{"formula": "triclinic K₄GeO₄", "sg": "P-1, no. 2", "xc": "r2SCAN", "highest polar longitudinal frequency [cm-1]": 733}
{"formula": "Ca2GeS3", "sg": "Immm", "case": "electrons", "xc": "HSE06 with spin–orbit coupling", "Seebeck coefficient at 300 K (doping 1e+18 per cm³) [μV/K]": -511, "Seebeck coefficient at 300 K (doping 1e+19 per cm³) [μV/K]": -315, "Seebeck coefficient at 300 K (doping 1e+20 per cm³) [μV/K]": -134, "Seebeck coefficient at 300 K (doping 1e+21 per cm³) [μV/K]": -42}
{"formula": "orthorhombic LiSiB₆", "sg": "Cmce, no. 64", "xc": "r2SCAN", "highest polar longitudinal frequency [cm-1]": 955}
{"formula": "Sr2GeTe2S2", "sg": "P21/m", "case": "at 300 K", "xc": "r²SCAN+rVV10", "frequency below which heat is carried (50%) [cm-1]": 27, "frequency below which heat is carried (90%) [cm-1]": 117}
{"formula": "triclinic MgAl₂Si₆O₁₆", "sg": "P1, no. 1", "case": "p-type conduction", "xc": "HSE06 with spin–orbit coupling", "remark": "The holes are so heavy that they may hop rather than move in bands, which the calculation assumes", "highest power factor over relaxation time (300 K) [×10¹⁰ W/(m K² s)]": 2.8, "highest power factor over relaxation time (600 K) [×10¹⁰ W/(m K² s)]": 2.8, "highest power factor over relaxation time (900 K) [×10¹⁰ W/(m K² s)]": 3.0}
{"formula": "orthorhombic La₃NS₃", "sg": "Pnma, no. 62", "case": "300 K", "xc": "r2SCAN", "cubic forces at classical thermal displacements percent of harmonic": 15, "four phonon percent of heat carrying phonons scattering": 5, "tunnelling percent of conductivity": 8}
{"formula": "orthorhombic RbTbZnTe₃", "sg": "Cmcm, no. 63", "xc": "r²SCAN+rVV10", "volume [Å³/atom]": 33.9}
{"formula": "trigonal Sr₃Mg₂Cu₂As₄", "sg": "P-3m1, no. 164", "xc": "r2SCAN", "highest phonon frequency [cm-1]": 326, "highest longitudinal phonon frequency at gamma [cm-1]": 302, "mean phonon frequency [cm-1]": 153, "Debye temperature of the mean phonon frequency [K]": 293, "widest phonon gap [cm-1]": 17, "zero point energy [meV/atom]": 28.4}